## Sn(NMe2)4 adsorbed on hydroxylated wurtzite ZnO(10-10), with 3.0 terminal OH, 3.0 bridging OH and 3.0 H2O per nm², non-dissociative adsorption, θ = 0.75 nm⁻²
r2SCAN+rVV10 results
remark: at best metastable, as a reacted form is lower in r2SCAN+rVV10
length of the shortest adsorbate-to-surface Sn-O bond: 2.71 Å
shortest H···N hydrogen-bond distance (surface O-H donor): 1.84 Å
maximum adsorption-induced Sn–N bond length change: 0.054 Å
maximum adsorption-induced C–N bond length change: 0.014 Å